Computed values

Within RPBE//r²SCAN+rVV10, the removal of one surface atom as AlF3(g) on clean Al(100) surface after uptake of 3.1 F atoms/nm² (cell area 1.27 nm²) (remark: not checked against measurements; a rebuilt layer, which a real surface needn't reach; an upper bound) is found to have an energy required for removal at the least strongly held site found, any ligands being taken from the surface of 1.31 eV.
the reaction Ni(CH$_{2}$CHCH$_{2}$)$_{2}$(g) + Si$_{2}$H$_{6}$(g) → Ni(CH$_{2}$CHCH$_{2}$)(SiH$_{3}$)(g) + SiH$_{3}$CH$_{2}$CHCH$_{2}$(g) was studied in transition-state theory with Eckart tunneling on PW6B95-D3(BJ)//ωB97X-D3(BJ) (remark: not checked against measurements; overstated, as the saddle lies below the reactants), where its log₁₀ of the second-order rate constant (cm³ molecule⁻¹ s⁻¹) in the infinite-pressure limit at 100 °C equals -21.0, its log₁₀ of the second-order rate constant (cm³ molecule⁻¹ s⁻¹) in the infinite-pressure limit at 200 °C equals -18.1, its log₁₀ of the second-order rate constant (cm³ molecule⁻¹ s⁻¹) in the infinite-pressure limit at 300 °C equals -16.9 and its log₁₀ of the second-order rate constant (cm³ molecule⁻¹ s⁻¹) in the infinite-pressure limit at 400 °C equals -16.6.
Within r²SCAN on r²SCAN+rVV10 geometries, one Kr atom in fluorinated silica glass (SiOF) at 7 at.% F (simulated as Si$_{36}$F$_{8}$O$_{68}$) (at one supercell's bottleneck, ringed by 11 Si and 11 O atoms and centred 2.11 Å from the nearest atom of the empty host, with a closest Kr–O contact of 2.88 Å) (remark: not checked against measurements; the glass is a bond-switching model) is found to have an energy barrier for permeation from the gas phase to the highest saddle point on the most favourable path through the glass of 1.22 eV and a diffusion barrier (highest point on the lowest-barrier path through the glass, relative to the lowest-energy site) of 1.23 eV.
Within r²SCAN with half a core hole, an O atom (neighbours Ga at 1.87 Å (which has 4 O), Zn at 1.90 Å (4 O), Zn at 1.96 Å (4 O), Zn at 1.98 Å (4 O)) in amorphous indium gallium zinc oxide with an atomic ratio of In:Ga:Zn = 1:3:2 (non-defective cell, melt-quench realization 1, spectrum broadened by 1 eV, photon energies calibrated using the experimental ZnO peak) (remark: not checked against measurements; a learned potential made the glass) is found to have a cross section at the 1st of 2 maxima in the O K-edge NEXAFS spectrum of 1.35 Mb and a σ$_{abs}$ at O K-edge peak 2 of 2 of 0.88 Mb.
Within r²SCAN+rVV10, one Ru adatom on free-standing monolayer 1H-MoS$_{2}$ with three vacant S columns around one ring (at its landing site) is found to have a Q$_{B}$(Ru) of -0.26 e, a Hirshfeld atomic spin moment, Ru of 1.41 μ_B, a total spin moment M$_{tot}$ of 2 μ_B and a shortest ruthenium–molybdenum distance of 2.45 Å.
Within DFT-PBEsol, a (001) superlattice of rock-salt MgO and BeO (7 and 1 cation planes in turn, stress-free) (remark: not checked against measurements) is found to have an energy ΔE relative to a phase-separated mixture of 0.875 MgO (B1) and 0.125 BeO (B4) of 144.4 meV per formula unit.
Within LAK on r²SCAN geometries, a Zn atom (bonded to 4 O; to 5 O without the defect; 2.32 Å from the defect) at an O vacancy (charge +2; the missing O was bonded to 1 Ga and 3 Zn; nearest metals Zn at 2.1 Å, Zn at 2.1 Å, Ga at 2.1 Å, Zn at 2.3 Å and Ga at 3.1 Å) in amorphous InGaZnO4 (remark: such values missed their lab check; a learned potential made the glass) is found to have an electric quadrupole interaction constant C_Q(⁶⁷Zn) of -31.2 MHz.
A missing O atom (V$_{\mathrm{O}}$) in α-aluminum oxide (charge +1, spin 1/2, about C2 symmetry, nucleus: O with 4 Al at 1.84 to 1.98 Å, 1.84 Å from the atom with the most spin, mean of 2 alike) was studied in r²SCAN on HSE06 geometries (remark: in a test radical the isotropic part was over 25% off the all-electron value), where its ¹⁷O isotropic hyperfine coupling constant equals -11.8 MHz and its b(¹⁷O) in A∥ = a + 2b equals -2.93 MHz.
Within scalar-relativistic MP2, an isolated pair of neutral Co and I atoms (lowest electronic state found, relative to the separate atoms) (remark: not checked against measurements) is found to have an interaction energy at a separation of 0.3 Å of 8846.2 eV, an interaction energy at a separation of 0.9 Å of 255.4 eV, an interaction energy at a separation of 1 Å of 155.9 eV, an interaction energy at a separation of 1.1 Å of 95.89 eV, an interaction energy at a separation of 1.2 Å of 60.54 eV and an interaction energy at a separation of 1.3 Å of 39.72 eV.
the P21/c monoclinic phase of ZrO$_{2}$ with Mg dopants at 3.12% of cation sites and charge-neutralizing O vacancies at 1.56% of sites (film constrained in plane to the (111) net of the polar phase, biaxially strained by -1%, own lowest-energy orientation, alloy modeled by one Zr$_{31}$MgO$_{63}$ SQS) was studied in r²SCAN+rVV10 (remark: the monoclinic phase is strongly distorted), where its average Born effective charge of Mg equals 2.28 e, its average Born effective charge of Zr equals 5.30 e and its average Born effective charge of O equals -2.65 e.
Within PBEsol on HSE06 geometries, substitutional Zn adjacent to substitutional Ge (Zn$_{\mathrm{Si}}$–Ge$_{\mathrm{Si}}$) in diamond cubic silicon (Fd-3m) (charge -1, spin 1/2, about Cs symmetry, nucleus: Si with 4 Si at 2.36 Å, 5.91 Å from the atom with the most spin, mean of 2 alike) (remark: sensitive to the k-mesh; the isotropic part lacks core polarization) is found to have an isotropic hyperfine interaction with the ²⁹Si nucleus of -6.91 MHz and a ²⁹Si dipolar hyperfine coupling T (A∥ = a$_{iso}$ + 2T) of -1.76 MHz.
Within PBE0-D3(BJ)//ωB97X-D3(BJ), the gas-phase dissociative ionization e⁻ + Pd(allyl)(NH2) → Pd(NH2)⁺ + allyl + 2 e⁻ (remark: not checked against measurements) is found to have a 0 K thermochemical threshold energy of 10.37 eV.
Within PBE0-D3(BJ), gaseous ZrI4 (at 10 Pa with 100 Pa N$_{2}$ as the bath gas) (remark: not checked against measurements) is found to have a log10 of the equilibrium monomer fraction at 100 °C, per formula unit of 0.0, a log10 of the equilibrium monomer fraction at 200 °C, per formula unit of 0.0, a log10 of the equilibrium monomer fraction at 300 °C, per formula unit of 0.0 and a log10 of the equilibrium monomer fraction at 400 °C, per formula unit of 0.0.
Within HSE06 on r²SCAN geometries, an In atom (bonded to 6 O; 2.89 Å from the defect) at an O vacancy holding two H (charge +2; as one H on metal and a hydroxyl; the missing O was bonded to 1 In and 2 Ga; nearest metals Ga at 1.8 Å, Ga at 1.9 Å, In at 2.4 Å, Ga at 3.4 Å and In at 3.8 Å) in amorphous indium gallium oxide with an atomic In:Ga ratio of 1:1 (remark: such values missed their lab check, which had only other elements; a learned potential made the glass) is found to have a ¹¹⁵In nuclear quadrupole coupling constant (C_Q) of 205 MHz.
A Sn-on-Ga substitution (Sn$_{\mathrm{Ga}}$) in hexagonal gallium(III) nitride (q = +1, n$_{def}$ = 1 × 10²⁰ cm⁻³, no scattering by free carriers) was studied in PBEsol (partly with r²SCAN force constants) + T-matrix and Boltzmann transport (remark: the same calculation in r2SCAN missed its lab check on dopants that give free carriers; the defect's scattering is probably a little low), where its mean phonon-defect scattering rate at 1 THz (force-constant perturbation only) equals 0.0059 ns⁻¹, its mean phonon-defect scattering rate at 1.5 THz (force-constant perturbation only) equals 0.036 ns⁻¹, its mean phonon-defect scattering rate at 2 THz (force-constant perturbation only) equals 0.14 ns⁻¹, its mean phonon-defect scattering rate at 3 THz (force-constant perturbation only) equals 0.96 ns⁻¹, its mean phonon-defect scattering rate at 4 THz (force-constant perturbation only) equals 10 ns⁻¹ and its mean phonon-defect scattering rate at 6 THz (force-constant perturbation only) equals 8.7 ns⁻¹.
a free-standing (011) film of 8 cation layers cut from polar orthorhombic (Pca21) HfO2 (polar axis c, 1×2 cell, with 1 × (F⁻ added on the positive face and O replaced by F on the negative face) per 74 Å² cell) was studied in r²SCAN+rVV10 (remark: not checked against measurements), where its cation interlayer relaxation Δd_1,2 vs. bulk (counted from the P+ surface) equals -26.9 %, its cation interlayer relaxation Δd_2,3 vs. bulk (counted from the P+ surface) equals 19.0 %, its cation interlayer relaxation Δd_3,4 vs. bulk (counted from the P+ surface) equals -7.6 %, its cation interlayer relaxation Δd_4,5 vs. bulk (counted from the P+ surface) equals 5.2 %, its cation interlayer relaxation Δd_5,6 vs. bulk (counted from the P+ surface) equals -1.5 % and its cation interlayer relaxation Δd_6,7 vs. bulk (counted from the P+ surface) equals 9.1 %.